[r²SCAN] CaCo₃P₂ [#12]: ΔEf = -0.7 eV per atom
[r²SCAN+rVV10] indium diiodide (InI₂) [#52]: E_above_hull = 5 meV atom⁻¹, E_coh = 2.43 eV per atom, crystal density = 4.83 g/cm³, formation energy per atom including spin-orbit coupling = -0.570 eV per atom [lab value: density = 4.71 g/cm³ (298 K)]
[r²SCAN] CeGa [#63]: cell volume per atom = 26 Å³/atom
[r²SCAN+rVV10] RaLaBr₄ [#15]: ΔEf = -2.3 eV per atom
[r²SCAN+U+rVV10] K2Co(CO3)2·4H2O [P21/c]: absolute value of the nuclear quadrupole coupling constant of cobalt = 102 MHz, highest nuclear quadrupole resonance frequency of cobalt = 20.1 MHz, Vzz at the C nucleus = 3.01 ×10²¹ V/m², C-site field-gradient asymmetry parameter = 0.09
[r²SCAN] TiV5Mo2 [I4/mmm]: ΔEf = 0.0 eV per atom
[r²SCAN shifted to the HSE06 gap] LuScO3 [Pnma]: long-wavelength index of refraction = 2.01, ion-clamped dielectric constant = 4.06, refractive index at 589 nm = 2.05, Δn (long-wavelength limit) = 0.048, birefringence (λ = 589 nm) = 0.050, Abbe number Vd = 46
[r²SCAN] Ca₃MgIn₁₂ [#123]: ρλ figure of merit along the worst transport axis = 17.3 ×10⁻¹⁶ Ω m²
[r²SCAN] KTl₂TmF₆ [#14] (remark: 4f levels left out): E_above_hull = 34 meV atom⁻¹, crystal density = 6.33 g/cm³, formation energy per atom including spin-orbit coupling = -3.129 eV per atom
[r²SCAN] Cu9Ag [Cmmm]: unscreened free-carrier plasma energy ħω_p = 8.78 eV, minimum unscreened plasma energy over polarizations = 8.60 eV, localised surface plasmon Q factor (−ε1/ε2) for 633 nm light = 1.3, solar absorptance of an opaque sample = 19 %, fraction of daylight transmitted by a 10-nm-thick film = 40 %, hyperbolic window width = 0.00 eV
[r²SCAN+U] AcCrUO₆ [#163]: average QTAIM atomic volume of Cr = 7.8 Å^3, average QTAIM atomic volume of Ac = 22.9 Å^3, average QTAIM atomic volume of U = 14.3 Å^3, average QTAIM atomic volume of O = 15.1 Å^3
[r²SCAN+rVV10] Ba₃NCl₃ [#12]: ΔEf = -2.2 eV per atom
[r²SCAN] SrSnS₂F [#129]: real part ε1 of the complex permittivity for 633 nm light = 3.8, imaginary part of the relative permittivity at 633 nm = 4.9
[r²SCAN+rVV10] Cs₂SrCeSe₄ [#10]: electron effective mass along b = 9.9 m0
[r²SCAN] Ba₂IrAu₃Sn₄ [#115], 119Sn Mössbauer spectroscopy: average isomer shift relative to CaSnO₃ or SnO₂ = 1.97 mm/s
[r²SCAN] RuP [Pnma]: average QTAIM atomic volume of Ru = 13.8 Å^3, average QTAIM atomic volume of P = 13.2 Å^3